Computed values

Within r2SCAN meta-GGA, Si substituting for W in WAl12 in Im-3 (1 in 4) is found to have a substitution energy of 2.57 eV.